PtFeCo3Ni3 (C2/m) by revPBE (remark: doubtful: it includes the strain energy of another functional's geometry) -> E_mix (ref. PtFeNi6 and PtFeCo6, both Fm-3m) 0.494 meV atom⁻¹